First-principles data

## subsurface interstitial F under the Ni/Si-terminated NiSi(111) surface, axes b < a < c, 1.3 F atoms/nm², most stable site up to 2.15 Å deep
rev-vdW-DF2 results
remark: a host atom moved far off its site; metastable, as a structure with a displaced host atom lies lower
vibrational frequency of F in the fixed host (lowest of three modes): 178 cm⁻¹
vibrational frequency of F in the fixed host (middle of three modes): 208 cm⁻¹
vibrational frequency of F in the fixed host (highest of three modes): 306 cm⁻¹

## transition state for diffusion of F into the Si-terminated C54-TiSi2(111) surface, axes a < b < c, the most weakly bound atom of an adsorbed layer of 4.4 F atoms/nm² (3 per cell), with the others left on the surface, between its most stable site on the surface and that up to 2.15 Å deep
rev-vdW-DF2 results
remark: the clean surface is partly reconstructed; the saddle leads to a state with another adatom moved
vibrational frequency of F in the fixed host (lower of two modes across the path): 317 cm⁻¹
vibrational frequency of F in the fixed host (higher of two modes across the path): 455 cm⁻¹

## F absorbed interstitially just under the (110) surface of Mo, F in its lowest-energy position at 2.15–4.3 Å depth, 1.8 atoms nm⁻²
rev-vdW-DF2 results
vibrational frequency of F in the fixed host (lowest of three modes): 360 cm⁻¹
vibrational frequency of F in the fixed host (middle of three modes): 523 cm⁻¹
vibrational frequency of F in the fixed host (highest of three modes): 531 cm⁻¹

## an extra F atom in amorphous TiSi, in one cell, at the most stable site, with nearby atoms Ti 2.07, Ti 2.12, Ti 2.13, Ti 2.16 Å away
r²SCAN results
remark: a most stable site has a host atom moved to another place, and a lower one may have been missed; a learned potential made the glass
vibrational frequency of F in the fixed host (lowest of three modes): 283 cm⁻¹
vibrational frequency of F in the fixed host (middle of three modes): 321 cm⁻¹
vibrational frequency of F in the fixed host (highest of three modes): 408 cm⁻¹

## additional F atom in a-Ti35Si22N43, in one cell, at the most stable site, with nearby atoms Ti 2.02, Ti 2.02, N 2.59 Å away
r²SCAN results
remark: a learned potential made the glass
vibrational frequency of F in the fixed host (lowest of three modes): 127 cm⁻¹
vibrational frequency of F in the fixed host (middle of three modes): 357 cm⁻¹
vibrational frequency of F in the fixed host (highest of three modes): 423 cm⁻¹

## additional F atom in a-MoN, most stable site in one supercell, with Mo atoms at 2.12, 2.13 and 2.30 Å
r²SCAN results
remark: a most stable site has a host atom moved to another place, and a lower one may have been missed; a learned potential made the glass
vibrational frequency of F in the fixed host (lowest of three modes): 259 cm⁻¹
vibrational frequency of F in the fixed host (middle of three modes): 290 cm⁻¹
vibrational frequency of F in the fixed host (highest of three modes): 500 cm⁻¹

## an extra F atom in amorphous Ti35Al15N50, in one cell, at the most stable site, with nearby atoms Al 1.82, Al 1.97, Ti 2.27 Å away
r²SCAN results
remark: a learned potential made the glass
vibrational frequency of F in the fixed host (lowest of three modes): 277 cm⁻¹
vibrational frequency of F in the fixed host (middle of three modes): 356 cm⁻¹
vibrational frequency of F in the fixed host (highest of three modes): 486 cm⁻¹